- AlH3(N(CH3)3) adsorbed on Al/Ni-terminated NiAl(110) precovered with 6.4 Cl per nm², 0.94 nm² cell: rev-vdW-DF2 (remark: the layer rearranges into a higher form than its reference, and a lower one may exist; the search may have missed a lower arrangement of the layer) adsorbate net charge from Bader charge analysis 0.48 e, adsorption-induced work function change -1.53 eV, highest harmonic vibrational frequency of the adsorbate 3066 1/cm
- a free-standing (10-10) film of 12 cation layers cut from α (corundum, R-3c) Al2O3, indexed on a 4.8 × 4.8 × 13.0 Å cell, with 3 NH3 taken up on each face per 62 Å² cell: r2SCAN+rVV10 (remark: not checked against measurements) surface stress along the 4.75 Å cell edge (tensile positive) -0.56 N/m, transverse surface stress (90° to the 4.75 Å cell axis, tensile > 0) -0.19 N/m, magnitude of the surface shear stress along the 4.75 Å cell edge 0.57 N/m
- nitrogen ingress at the (100) face of copper, N coverage 1.7 atoms/nm², from the most stable surface site to the most stable subsurface site up to 2.15 Å deep: BEEF-vdW + harmonic transition-state theory on rescaled rev-vdW-DF2 geometries and vibrations log₁₀[k(200 °C)/s⁻¹] -4.9, log₁₀[k(300 °C)/s⁻¹] -1.8, log₁₀[k(400 °C)/s⁻¹] 0.4
- reaction Ti(N(CH3)2)2NCl* → Ti(N(CH3)2)2N* + Cl* on N/Ti-terminated TiN(100): rev-vdW-DF2 (remark: this method missed its lab check) activation barrier relative to the adsorbed reactant 0.86 eV
- near-interface Si dangling bond with three C back-bonds at SiO2 on both polar faces of 4H-SiC, in model 3, depth 0.7 Å in the 4H-SiC, SiO2 on Si-face (0001), interface 1: HSE06 (remark: one site in one model; this method failed its lab check) vertical transition level for charge 0 to -1 above the VBM of 4H-SiC 3.43 eV, lattice relaxation energy following the vertical 0 → -1 transition 0.60 eV, vertical transition level for charge -1 to 0 above the VBM of 4H-SiC 2.00 eV, lattice relaxation energy following the vertical -1 → 0 transition 0.84 eV, ΔQ = (Σ m_i ΔR_i²)^½ between charge states 0 and -1 1.8 amu^½ Å
- 3C-SiC (F-43m), vacancy of Si next to interstitial H, 3C polytype, charge -1, spin 1, about C3v symmetry, nucleus: C with 4 Si at 1.88 to 1.91 Å, 2.97 Å from the atom with the most spin, mean of 6 alike: r2SCAN on HSE06 geometries N↑ − N↓ in the atom's Voronoi cell 0.033 electrons
- aqueous cleavage of the Si-O bond of Si(OH)2(O⁻)-OSiH3 (a cluster model of SiO2 in an alkali) by water (helped by H3PO4), microsolvated by 3 extra waters, 1 mol/L etchant, associative route: ωB97M-V/SMD//B3LYP-D4 (remark: this method missed its lab check) electronic complexation energy (reactant complex minus separated reactants) -122.3 kJ mol⁻¹, electronic energy of the first transition state (Si-O bond formation) relative to the separated reactants -84.1 kJ mol⁻¹, ΔE_elec of the first intermediate (adduct) vs. separated reactants -92.5 kJ mol⁻¹, E_el(TS2, H transfer) − E_el(separated reactants) -75.8 kJ mol⁻¹, INT2 (adduct) electronic energy relative to infinitely separated reactants -76.4 kJ mol⁻¹, electronic energy of the hydrogen-transfer transition state (TS3) referenced to the infinitely separated reactants -68.7 kJ mol⁻¹
- gas-phase reaction [GaMe2Br]2 → 2 GaMe2Br: a collision-limit estimate on PBE0-D3(BJ) (remark: not checked against measurements) upper limit of log10 k∞ (k∞ in s⁻¹) at 200 °C 7.8, upper limit of log10 k∞ (k∞ in s⁻¹) at 300 °C 9.7, upper limit of log10 k∞ (k∞ in s⁻¹) at 400 °C 11.1
- adsorbate-free W(110), S atom (bonded to 2 C, and to W of the surface) of intact adsorbed thiophene, surface coverage 0.88 nm⁻²: r2SCAN on r2SCAN+rVV10 geometries (remark: at best metastable, as a reacted form is lower) ground-state QTAIM charge of S -0.04 e, q_Bader(S) with the core hole (hole charge included) -0.18 e, Bader electrons gained by the adsorbate upon core-hole creation (overestimates the charge transfer) 0.81
- the first transition state in the aqueous cleavage of the Si-C bond of Si(CH2SiH3)(OH)2-CH2SiH3 (a cluster model of SiC or SiCO) by F⁻, 3 further explicit waters, etchant at 1 mol/L, associative path; at this point: Si-F forms: ωB97M-V/SMD//B3LYP-D4 WBI(Si–C_leaving) 0.77, IAO charge on the central Si atom 1.69 e, IAO charge q(C) of the leaving atom -1.10 e, Wiberg bond order of the Si–F bond being formed 0.22
- nickel adatom on free-standing monolayer hexagonal BN: dielectric-dependent range-separated hybrid r2SCAN (remark: such values missed their lab check) (+/0) CTL above the VBM 2.84 eV, ε(+1/0) − E_vac -5.01 eV, (0/-) CTL above the VBM 6.11 eV, ε(0/-1) − E_vac -1.74 eV
- CH3O adsorbed on Ir(211), surface cell area 1.09 nm²: RPBE//rev-vdW-DF2 average formation energy per adsorbate at a coverage of 9.1 nm⁻², relative to gas-phase CH4, H2O and H2 1.95 eV, average formation energy per adsorbate at a coverage of 11.0 nm⁻², relative to gas-phase CH4, H2O and H2 2.38 eV
- methylated amorphous SiO2 with 2.8 Si-CH3/nm² and 1.4 OH/nm² (model of SiOCH), triethylaluminium adsorbed on a full inhibitor layer of (dimethylamino)trimethylsilane (bound by SiMe3(NMe2) + H* → SiC3H9* + C2H7N; 0.7 per nm²), 1.45 nm² supercell: ωB97M-V//r2SCAN+rVV10 (remark: not checked against measurements; one patch of a glass that a learned potential made; the slab may have a lower form) adsorption energy of the intact molecule, negative when bound -0.91 eV
- an isolated pair of neutral Si and Tc atoms, lowest electronic state found, head-on collision, by centre-of-mass energy: scalar-relativistic PBE0 (remark: not checked against measurements) closest-approach distance at 1 eV 1.656 Å, closest-approach distance at 3 eV 1.592 Å, closest-approach distance at 10 eV 1.452 Å, closest-approach distance at 30 eV 1.252 Å, closest-approach distance at 100 eV 1.000 Å, closest-approach distance at 300 eV 0.761 Å
- a-HfOF2, reaction Hf* + 4 F* + HBr(g) → Hf vacancy + HfF3Br(g) + HF(g) at a top Hf atom (originally bonded to 6 F), 1.39 nm² surface cell: ωB97M-V//r2SCAN+rVV10 (remark: r2SCAN+rVV10 missed its lab check on which materials etch; one site of one small amorphous model) total reaction energy per atom removed 3.24 eV
- CH3NHCH2CH2N(CH3)CH3 on Si-terminated CoSi2(111): rev-vdW-DF2 change in zero-point energy upon adsorption 0.11 eV, adsorbate net charge from Bader charge analysis -0.04 e, ΔΦ_ads at an area of 1.12 nm² per adsorbate -1.96 eV, highest harmonic vibrational frequency of the adsorbate 3236 1/cm
- gaseous CrI, name: chromium monoiodide: CCSD(T)//ωB97X-D3(BJ) (remark: not checked against measurements; includes a large, rough spin-orbit shift) vertical IP 7.94 eV, adiabatic ionization energy (AIE) 7.91 eV
- Al_In-H complex near the a-Al2O3/a-In3GaZn2O8 interface, 6.6 Å into the a-In3GaZn2O8 from interface 1: TASK (remark: one site in one model; one charge is only metastable; the glass itself may hold the carrier; includes a wider rearrangement of the stack; the same calculation in HSE06 missed its lab check) ε(+3/+1) − E_VBM, a-In3GaZn2O8 -0.62 eV
- a-InGaZnO4, Zn atom (neighbours O at 1.90, 1.96 and 1.99 Å; H at 1.63 Å; nearest metal Ga at 2.95 Å; 1.63 Å from the defect) at an O vacancy holding one H (charge +1; as H on metal; the missing O was bonded to 3 In and 1 Zn; nearest metals Zn at 1.8 Å, In at 2.2 Å, In at 2.3 Å, In at 2.5 Å and Zn at 3.0 Å): r2SCAN ΔSCF (remark: not checked against measurements; a learned potential made the glass; without the cell's charged background, about 0.2 eV higher per unit of positive charge) Zn 2p core-level binding energy shift relative to the Zn average in the defect-free film 0.59 eV
- Ti-doped 2H-MoS2 monolayer (free-standing) with Ti replacing Mo and a neighbouring adsorbed H atom: HSE06 (remark: the same atoms are lower as another defect; such sites, shapes and spins missed their lab check) nearest-neighbour Ti–S distance in charge state +1 2.38 Å, atomic charge of Ti by Bader partitioning, total charge +1 1.70 e, nearest-neighbour H–S distance in charge state +1 1.35 Å, z(H) − z(outer atomic plane), charge state q = +1 1.23 Å, atomic charge of H by Bader partitioning, total charge +1 0.09 e, net spin magnetic moment (q = 0) 1 μB
- gas-phase reaction Ta(NEt)Et3 → Ta(NEt)HEt2 + C2H4: r2SCAN-D4//ωB97M-V (remark: not checked against measurements; the saddle lies below the separated products) enthalpy of activation at 298 K (one step) 114.0 kJ mol⁻¹
- N_O defect in a-In-Ga-Zn-O with a cation ratio of In:Ga:Zn = 1:2:1, charge 0, with N bonded to Ga at 1.92 Å, Zn at 1.94 Å, In at 2.31 Å: r2SCAN (remark: a learned potential made the glass) Bader effective charge of that N -1.14 e
- L12 MgAg3 (#221), DFT-r2SCAN optimised crystal structure: LAK G/A (ballistic) across (001) 0.829 ×10¹⁵ S/m², G/A (ballistic) across (110) 0.896 ×10¹⁵ S/m², G/A (ballistic) across (111) 0.875 ×10¹⁵ S/m²
- SiHNH⁻ + H fragmentation pathway of electron attachment to an isolated SiH2=NH molecule, parent molecule: silanimine: PBE0-D3(BJ)//ωB97X-D3(BJ) (remark: not checked against measurements) thermochemical reaction threshold ΔE(0 K) 1.67 eV